{"compound": "bare Mo(110) slab", "system": "reaction [C5H14NSi]* + Ru(EtCp)2 → EtCp* + [C5H14NSi]Ru(EtCp)* (Ru(EtCp)2 = bis(ethylcyclopentadienyl)ruthenium) at a full inhibitor layer of (dimethylamino)trimethylsilane (bound by SiMe3(NMe2) → SiC5H14N* + ½ H2; 2.0 per nm²), 1.54 nm² cell", "method": "optB88-vdW//r2SCAN+rVV10", "remark": "not checked against measurements; from a constrained structure, not a true saddle", "TS energy relative to separated reactants [eV]": 3.70, "activation barrier relative to the adsorbed state [eV]": 4.65}
{"compound": "unsupported orthorhombic GeO2(001) film (α-PbO2 type, Pbcn, 2 cation layers)", "system": "indexed on a 4.3 × 5.3 × 4.8 Å cell, bare", "method": "r2SCAN+rVV10", "remark": "this method missed its lab check; the film left that phase as it relaxed, and what it became depends on the search", "interlayer relaxation between cation layers 1 and 2 relative to the bulk (numbered from the surface, averaged over both faces) [%]": -9.0}
{"compound": "one Ru adatom at the triangular-microfaceted B step of the Pt(111) surface", "method": "transition-state theory on RPBE with PBEsol's prefactor", "remark": "the same calculation in r2SCAN+rVV10 missed its lab check on barriers; the prefactor is assumed, and may be tenfold off", "exchange-mediated step-descent rate per path, 25 °C [s⁻¹]": 7.4e+06, "exchange-mediated step-descent rate per path, 100 °C [s⁻¹]": 9.9e+07, "exchange-mediated step-descent rate per path, 250 °C [s⁻¹]": 1.9e+09, "exchange-mediated step-descent rate per path, 400 °C [s⁻¹]": 9.7e+09}
{"compound": "the Al vacancy on Al-terminated fluorite AuAl2(111)", "system": "ideal cut, lowest-energy termination", "method": "DFT-r2SCAN", "remark": "not checked against measurements; this ideal face wouldn't be stable in equilibrium", "E_form^eff (T = 300 °C, vs. bulk crystal at exact stoichiometry) [eV]": 0.32}
{"compound": "CH2CCH2 adsorbed on Mo/Si-terminated tetragonal MoSi2(110)", "method": "r2SCAN+rVV10//rev-vdW-DF2", "remark": "the same calculation in rev-vdW-DF2 missed its lab check on binding energies", "harmonic Gibbs free energy of adsorption at 10 Pa and 200 °C [eV]": -1.28, "harmonic Gibbs free energy of adsorption at 10 Pa and 300 °C [eV]": -1.00, "harmonic Gibbs free energy of adsorption at 10 Pa and 400 °C [eV]": -0.72}
{"compound": "the aqueous cleavage of the Ge-Si bond of Ge(GeH3)(SiH3)(OH)-SiH3 (a cluster model of SiGe) by OH⁻", "system": "3 further explicit waters, etchant at 1 mol/L, associative path", "method": "ωB97M-V/SMD//B3LYP-D4", "remark": "this method missed its lab check; no saddle was found, so a constrained structure stands in for it", "Gibbs free energy of TS2 (Ge–Si bond cleavage) relative to the separated reactants at 25 °C [kJ/mol]": 78.5}
{"compound": "ScAl7N8", "space_group": "Cm", "system": "Ru on Sc's site, an ordered alloy", "method": "DFT-HSE06", "remark": "less sure for a partly filled d or f shell; the host's gap may be too narrow", "transition level ε(2+/+) measured from the VBM [eV]": 1.13, "transition level ε(2+/+) measured down from the CBM [eV]": 4.25, "transition level ε(+/0) measured from the VBM [eV]": 3.09, "transition level ε(+/0) measured down from the CBM [eV]": 2.29, "transition level ε(0/-) measured from the VBM [eV]": 3.71, "transition level ε(0/-) measured down from the CBM [eV]": 1.66}
{"compound": "a-InZnO (In:Zn = 2:1)", "system": "O atom (neighbours Zn at 1.97 Å (which has 4 O), In at 2.20 Å (5 O), In at 2.27 Å (7 O), In at 2.37 Å (6 O); 2.76 Å from the defect) at an O vacancy (charge +2; the missing O was bonded to 3 In; nearest metals In at 2.1 Å, In at 2.6 Å, In at 3.4 Å, In at 3.5 Å and In at 3.5 Å)", "method": "LAK ΔSCF on r2SCAN geometries", "remark": "not checked against measurements; a learned potential made the glass; without the cell's charged background, about 0.2 eV higher per unit of positive charge", "O 1s XPS binding energy shift vs. the mean over O atoms in the defect-free film [eV]": 0.13}
{"compound": "reaction Hf(N(CH3)2)(NH3)* → Hf(N(CH3)2)* + NH3* on Hf/N-terminated HfN(100)", "method": "RPBE//rev-vdW-DF2", "remark": "this method puts whole depositions too far uphill; the program warned about an electronic state", "ΔE of reaction with adsorbates at infinite separation [eV]": 0.23}
{"compound": "Ta", "space_group": "No. 229", "method": "DFT-r2SCAN", "DOS_bulk(EF) [states/(eV atom)]": 1.22}
{"compound": "gas-phase reaction ScCp3 + NH3 → ScCp2(NH2) + CpH", "method": "transition-state theory on CCSD(T)//PBE0-D3(BJ)", "remark": "not checked against measurements; the barrier from the reactants' complex may be much higher", "decadic logarithm of the rate per molecule (s⁻¹) at T = 200 °C with 100 Pa of the co-reactant": -0.6, "decadic logarithm of the rate per molecule (s⁻¹) at T = 300 °C with 100 Pa of the co-reactant": 0.0, "decadic logarithm of the rate per molecule (s⁻¹) at T = 400 °C with 100 Pa of the co-reactant": 0.4}
{"compound": "gas-phase reaction CH3CH2SH + SiF(OSiH3)3 → HF + Si(OSiH3)3(SCH2CH3)", "system": "second reactant: a molecular model of a fluoride; surface modeled: silica", "method": "ωB97M-V//ωB97X-D3(BJ)", "Eckart tunneling coefficient of the highest-lying transition state at 100 °C": 1.4, "Eckart tunneling coefficient of the highest-lying transition state at 200 °C": 1.2, "Eckart tunneling coefficient of the highest-lying transition state at 300 °C": 1.1, "Eckart tunneling coefficient of the highest-lying transition state at 400 °C": 1.1}
{"compound": "pair of neutral Ne and Cd atoms in vacuum", "system": "lowest electronic state found, spin-unrestricted", "method": "scalar-relativistic r2SCAN", "net number of unpaired electrons at 1.1 Å": 0.00, "net number of unpaired electrons at 1.2 Å": 0.00, "net number of unpaired electrons at 1.3 Å": 0.00, "net number of unpaired electrons at 1.4 Å": 0.00, "net number of unpaired electrons at 1.5 Å": 0.00, "net number of unpaired electrons at 1.6 Å": 0.00}
{"compound": "pair of neutral I and Bi atoms in vacuum", "system": "lowest electronic state found, spin-unrestricted", "method": "scalar-relativistic LDA", "remark": "unlike r2SCAN's", "net number of unpaired electrons at 0.6 Å": 2}
{"compound": "adsorbate-free Si(100) with buckled Si-Si dimers in a p(2×2) arrangement", "system": "surface Si atom (bonded to H and 3 Si; 0.2 Å below the adsorbate-free surface's top heavy atom) beside reacted HCOOH (split into CHO2 (on Si) and H (on Si)), coverage 0.85 per nm²", "method": "r2SCAN+rVV10", "remark": "other products may be lower", "bond length d(Si-H) [Å]": 1.49, "d_min(Si–Si) [Å]": 2.36, "longest Si-Si bond distance [Å]": 2.41}
{"compound": "an intermediate of the gas-phase protolysis Pt(MeCp)(CH3)3 + HCOOH → Pt(HCOO)(MeCp)(CH3)2 + CH4", "system": "singlet, whose only reacting bonds are the old Pt-C and the new H-C", "method": "r2SCAN-D4//ωB97X-D3(BJ)", "remark": "not checked against measurements", "298 K enthalpy referenced to the isolated reactants [kJ/mol]": 128.5}
{"compound": "amorphous SiO2 with 4.1 OH per nm²", "system": "C atom (in a molecule with no bond to the surface; bonded to O and Ru; C-O 1.17 Å, C-Ru 1.86 Å) of intact adsorbed tricarbonyl(1,3-cyclohexadiene)ruthenium, coverage 0.69 per nm²", "method": "r2SCAN on r2SCAN+rVV10 geometries", "remark": "one small patch, and a learned potential made the glass; the surface is metastable, as it has a lower form", "ground-state partial charge on C from Bader analysis [e]": 0.91, "Q_Bader of C (final state, incl. core-hole charge) [e]": 0.31, "core-hole-induced increase in the adsorbate's Bader electron count (overestimates CT)": 0.06}
{"compound": "an isolated pair of neutral Br and Ba atoms", "system": "lowest electronic state found, the interaction energy over the bare nuclei's repulsion", "method": "scalar-relativistic r2SCAN", "remark": "not checked against measurements", "φ(r = 0.7 Å)": 0.0236, "φ(r = 0.8 Å)": 0.0164, "φ(r = 0.9 Å)": 0.0117, "φ(r = 1 Å)": 0.00867, "φ(r = 1.1 Å)": 0.00653, "φ(r = 1.2 Å)": 0.00493}
{"compound": "gaseous RuCl2(CO)3⁺", "system": "doublet, cation of: tricarbonyldichlororuthenium", "method": "ωB97X-D3(BJ)", "center–ligand internuclear distance R(Ru–Cl) [Å]": 2.238, "minimum center–ligand bond length r(Ru–C) [Å]": 1.863, "longest center-to-ligand Ru–C distance [Å]": 2.062, "narrowest C–Ru–C angle [°]": 87, "largest C–Ru–C bond angle [°]": 178, "smallest C–Ru–Cl bond angle [°]": 90}
{"compound": "amorphous mixed oxide of indium, gallium and zinc in the atomic proportions 5:1:3", "system": "O atom (bonded to 3 In and 1 Ga at 1.86 to 2.44 Å), defect-free, quenched sample 2", "method": "LAK on r2SCAN geometries", "remark": "such values missed their lab check; a learned potential made the glass; the sign means little, as η is near 1", "¹⁷O QCC (C_Q) [MHz]": 2.85}
{"compound": "amorphous mixed oxide of indium, gallium and zinc in the atomic proportions 1:1:2", "system": "Ga atom (bonded to 4 O; 3.43 Å from the defect) at an O vacancy (charge +2; the missing O was bonded to 1 In and 2 Ga; nearest metals In at 2.2 Å, Ga at 3.0 Å, Ga at 3.0 Å, Zn at 3.1 Å and Ga at 3.4 Å)", "method": "DFT-r2SCAN", "remark": "not checked against measurements; a learned potential made the glass; without the cell's charged background, about 0.2 eV higher per unit of positive charge; with the core hole its sign may differ", "initial-state ΔBE(Ga 1s) vs. the Ga mean in the defect-free film [eV]": -0.02, "initial-state Ga 1s core-level binding energy shift relative to the same atom in the defect-free structure [eV]": 0.04}
{"compound": "subsurface interstitial H under the Si-terminated IrSi(011) surface", "system": "axes b < a < c, the most weakly bound atom of an adsorbed layer of 10.2 H atoms/nm² (8 per cell), with the others left on the surface, most stable site 2.15 to 4.3 Å deep", "method": "rev-vdW-DF2", "remark": "this method missed its lab check on pure metals; a whole plane shifted sideways, so it may depend on the slab's size", "ΔE relative to on-surface H [eV]": 1.31}
{"compound": "gaseous LaCl3(OMe2)⁺", "system": "doublet, cation of: trichloro(dimethyl ether)lanthanum", "method": "ωB97X-D3(BJ)", "largest ∠Cl–La–O [°]": 122}
{"compound": "amorphous In-Zn oxide (In:Zn = 1:1)", "system": "In atom (bonded to 6 O; 3.35 Å from the defect) at an O vacancy holding two H (charge 0; as two H on metals; the missing O was bonded to 2 In and 1 Zn; nearest metals Zn at 1.9 Å, In at 2.0 Å, In at 2.1 Å, In at 3.1 Å and In at 3.4 Å)", "method": "DFT-r2SCAN", "remark": "such values missed their lab check, which had only other elements; a learned potential made the glass; includes a lasting rearrangement of the glass", "¹¹⁵In NQCC (C_Q) [MHz]": -161, "EFG asymmetry parameter η": 0.88}